PET-MAD-S 1.6 (machine-learned potential) run on C2 Mo1 Si1 Ti2 (space group No. 187) finished: elastic constant C44 = 153.4 GPa, Poisson's ratio (Hill average) = 0.249, longitudinal speed of sound in a polycrystal = 7.747 km/s, transverse speed of sound in a polycrystal = 4.478 km/s, elastic Debye temperature = 647.6 K
PBEsol+SOC run on Ca1 Co2 Zr1 (space group No. 123), on the lattice of CaZrIr2 finished: density of states within about 0.2 eV of the Fermi level = 0.713 states/eV per atom, largest spin moment on one atom = 0.514 μB, largest orbital moment on one atom, in size = 0.025 μB
GGA-PBEsol run on Mg1 N4 W1 Zn2 (space group No. 121) finished: static dielectric constant = 11.9
r2SCAN+rVV10 run on P1 Pb1 (space group No. 12) finished: density = 7.679 g/cm³, mean distance to the nearest neighbour = 2.590 Å, lattice constant a = 19.10 Å, lattice constant b = 3.288 Å, lattice constant c = 10.07 Å, β of the conventional cell = 102.3 °
LDA run on B1 C1 In2 Ir2 Ni4 (space group No. 139) finished: volume = 12.1 Å³ per atom
HSE run on In2 Zn1 Zr3 (space group No. 123) finished: density of states within about 0.4 eV of the Fermi level = 0.563 states/eV per atom
MACE-MPA-0 (machine-learned potential) run on Ac1 Al1 K2 Se4 (space group No. 10) finished: shear modulus (Hill average) = 17.06 GPa, Young's modulus (Hill average) = 43.85 GPa, Poisson's ratio (Hill average) = 0.285, longitudinal speed of sound in a polycrystal = 3.567 km/s, transverse speed of sound in a polycrystal = 1.955 km/s, elastic Debye temperature = 208.5 K
GGA-PBEsol run on Cd2 Mg1 Se6 Zn3 (space group No. 156) finished: volume = 24.8 Å³ per atom
GGA-PBEsol run on V3C2N (space group Immm), +0.5% biaxial strain in the (001) plane finished: density of states within about 0.2 eV of the Fermi level = 0.615 states/eV per atom, energy relative to the unstrained cell = 0.887 meV/atom, mean in-plane stress, positive in tension = 3.328 GPa
MACE-MPA-0 (machine-learned potential) run on Sn3Ge5 (space group Cm) finished: lowest optical phonon at the zone centre (negative if imaginary) = 47.16 cm⁻¹
HSE run on B33 NiTi (space group No. 63), -1% biaxial strain in the (001) plane finished: lowest optical phonon at the zone centre (negative if imaginary) = 167.1 cm⁻¹
HSE run on C1 Si1 (space group No. 156), -3% uniaxial strain along [11-20] finished: lowest optical phonon at the zone centre (negative if imaginary) = 167.7 cm⁻¹